Q: What does harmonic transition-state theory on optB88-vdW//rev-vdW-DF2 give for O–Si bond scission of SiO* to O* + Si* over Ru(0001) (remark: the same calculation in rev-vdW-DF2 missed its lab check on barriers)?
A: The log10 of the forward rate constant in s⁻¹ (200 °C) is 6.6, the log10 of the forward rate constant in s⁻¹ (300 °C) is 7.7, the log10 of the forward rate constant in s⁻¹ (400 °C) is 8.5, the log10 of the backward rate constant in s⁻¹ (300 °C, per site at unit coverages) is 5.0 and the log10 of the reaction probability per collision from the gas (300 °C) is 0.0.